Calculated properties

Task: estimate the HISS result for the Pt2PdSi4 (10-11) surface [R-3m] (film thickness 9.9 Å).
Answer: average DOS within approximately ±0.2 eV of the Fermi level 0.340 states/eV per atom

Q: What does r²SCAN+rVV10 give for a sheet of PtNb2S6 [C2/m] (2 layers)?
A: The average DOS within approximately ±0.2 eV of the Fermi level is 0.134 states/eV per atom.